Simulation summary

Ba1 Ni2 S6 Sr1 [P-3m1], 2 + 2 superlattice by r2SCAN -> volume 21 Å³ per atom
Hf4 N2 Ti1 Zr1 [Cmmm], 1 + 1 superlattice by PET-OMAD-S (machine-learned potential) -> volume 17 Å³ per atom
ordered Hf<sub>0.5</sub>Zr<sub>0.5</sub>B<sub>2</sub> [P6/mmm], 2 + 2 superlattice by RPA@r2SCAN -> formation energy -1.0 eV per atom
L12 TaRh<sub>3</sub> by r2SCAN -> formation energy -0.6 eV per atom
MgZrO3 [R3c] by r2SCAN -> volume 11 Å³ per atom
A15 V<sub>3</sub>Ga by MACE-MPA-0 (machine-learned potential) -> volume 14 Å³ per atom
As1 Mg2 P1 Sr1 [Cmme], 2 + 2 superlattice by LDA (remark: doubtful: it includes the strain energy of another functional's geometry) -> formation energy -0.9 eV per atom
Al3 Cu1 Pt1 [P2/m], 1 + 1 superlattice by MACE-MPA-0 (machine-learned potential) -> shear modulus (Hill average) 66.06 GPa, Young's modulus (Hill average) 171.1 GPa, Poisson's ratio (Hill average) 0.295, longitudinal speed of sound in a polycrystal 5.585 km/s, transverse speed of sound in a polycrystal 3.012 km/s, elastic Debye temperature 401.6 K
Co1 Ir3 [I4/mmm] by PBEsol -> formation energy 0.0 eV per atom
AgInSTe [R3m] by LDA -> density of states within about 0.4 eV of the Fermi level 0.347 states/eV per atom
H2 S2 Sr1, free-standing 2D crystal by rVV10 -> ionization potential 5.4 eV
Co2 Fe1 Ni2 [P4/m], 1 + 1 superlattice by PBEsol+DMFT -> largest lasting moment of a d shell in the paramagnet 2.220 μB, largest instantaneous moment of a d shell 2.569 μB
C1 Mo1 V1 [P-3m1], 4 + 4 superlattice by PBEsol -> volume 11 Å³ per atom
Al1 Ga1 O2 Ti4 [P-3m1], 2 + 2 superlattice by LDA -> density of states within about 0.4 eV of the Fermi level 0.621 states/eV per atom
Br1 Ca1 Cl1 [Cmmm], 1 + 1 superlattice by GW (G0W0 from LDA) (remark: doubtful: a single step from semilocal orbitals may not be sound here) -> theoretical band gap 7.7 eV
B1 Cu1 Hg2 Se4 [I-4] by mBEEF -> volume 22 Å³ per atom
ordered Mg<sub>0.5</sub>Cd<sub>0.5</sub>At<sub>2</sub> [P222<sub>1</sub>], 4 + 4 superlattice by HSE06 -> mean distance from Cd to its 4 nearest neighbours 2.905 Å
Ag2 Cu2 Ga1 In1 Sc2 [P-4m2], 1 + 1 superlattice by PET-MAD-S 1.6 (machine-learned potential) -> volume 17 Å³ per atom
Al2 Cu1 Ru2 [P4/m], 1 + 1 superlattice by PET-OMAD-S (machine-learned potential) -> formation energy -0.4 eV per atom
As2 Ge1 In2 P2 Zn1 [Fmm2], 1 + 1 superlattice by PET-MAD-S 1.6 (machine-learned potential) -> volume 24 Å³ per atom
Ca1 P1 Zn1 [C2/m] by SCAN -> formation energy -0.9 eV per atom
Mg3 S1 Se1 Te2 Zn1 [Pmm2], 1 + 1 superlattice by r2SCAN -> volume 28 Å³ per atom
Co1 Ir1 Mo1 W1 [P4/mmm], 2 + 2 superlattice by TASK -> density of states within about 0.4 eV of the Fermi level 0.556 states/eV per atom
TiSeS [Imma], 1 + 1 superlattice by TPSS -> density of states within about 0.4 eV of the Fermi level 0.253 states/eV per atom
Pd2AlGa [P4/mmm], 3 + 3 superlattice by HSE06 -> theoretical band gap 0.0 eV
Ba1 Pb1 S6 Ti2 [P4/mmm], 1 + 1 superlattice by PET-MAD-S 1.6 (machine-learned potential) -> formation energy -1.5 eV per atom
Ag2 Se2 Si1 Te1 [Cmc2<sub>1</sub>] by HSE06 -> volume 27 Å³ per atom
F2 S1 Sc2 Se1 [P2<sub>1</sub>/m], 4 + 4 superlattice by HSE06 -> volume 14 Å³ per atom
S1 Se1 V1 [P3m1], 3 + 3 superlattice by vdW-DF-cx -> density of states within about 0.4 eV of the Fermi level 0.611 states/eV per atom, spin polarisation near the Fermi level 7.04 %, largest spin moment on one atom 0.601 μB
As1 Cu2 P1 Zr8 [P4/m], 2 + 2 superlattice by PET-OMat-S (machine-learned potential) -> shear modulus (Hill average) 40.18 GPa, Young's modulus (Hill average) 107.8 GPa, Poisson's ratio (Hill average) 0.341, longitudinal speed of sound in a polycrystal 4.902 km/s, transverse speed of sound in a polycrystal 2.408 km/s, elastic Debye temperature 300.5 K
ordered Hf<sub>0.5</sub>Ti<sub>0.5</sub>Cr<sub>2</sub> [F-43m], 1 + 1 superlattice by PBEsol -> density of states within about 0.4 eV of the Fermi level 0.688 states/eV per atom, shear modulus (Hill average) 73.00 GPa, Young's modulus (Hill average) 196.2 GPa, highest zone-centre vibration of the computed cell 390.8 cm⁻¹, Poisson's ratio (Hill average) 0.344, longitudinal speed of sound in a polycrystal 5.905 km/s
Co1 Fe1 Pt6 [Fm-3m], 1 + 1 superlattice by HSE06 -> theoretical band gap 0.0 eV